Simulation summary

amorphous InGaZnO4 (cooled at 270 K/ps), In atom (neighbours O at 2.14, 2.14, 2.16, 2.18 and 2.24 Å; nearest metal Zn at 3.08 Å; 2.29 Å from the defect) at an O vacancy (charge +1; the missing O was bonded to 2 In, 1 Ga and 1 Zn; nearest metals Ga at 1.9 Å, Zn at 2.0 Å, In at 2.2 Å, In at 2.3 Å and Ga at 3.7 Å) by HSE06 on r²SCAN geometries (remark: not checked against measurements; a learned potential made the glass; it may ionize in a larger cell; this method's Ga and In couplings were 30 to 70% too small in two measured radicals; the isotropic part lacks core polarization; this form is never the stable one in HSE06) -> A_iso(¹¹⁵In) 973 MHz, smallest-magnitude principal value of the ¹¹⁵In hyperfine tensor 960 MHz, principal value of A(¹¹⁵In) with the second-largest magnitude 961 MHz, principal ¹¹⁵In hyperfine coupling constant of greatest magnitude 1000 MHz
amorphous 4:1:1 indium-gallium-zinc oxide, In atom (neighbours O at 2.05, 2.11, 2.15, 2.23, 2.30 and 2.62 Å; nearest metal Ga at 3.18 Å; 4.9 Å from the defect) at an O vacancy (charge +1; the missing O was bonded to 3 In and 1 Zn; nearest metals In at 2.2 Å, In at 2.3 Å, Zn at 2.6 Å, In at 2.6 Å and Ga at 3.3 Å) by r²SCAN (remark: not checked against measurements; a learned potential made the glass; it may ionize in a larger cell; this method's Ga and In couplings were 30 to 70% too small in two measured radicals; the isotropic part lacks core polarization; this form is never the stable one in HSE06) -> A_iso(¹¹⁵In) 118 MHz, smallest-magnitude principal value of the ¹¹⁵In hyperfine tensor 117 MHz, principal value of A(¹¹⁵In) with the second-largest magnitude 117 MHz, principal ¹¹⁵In hyperfine coupling constant of greatest magnitude 121 MHz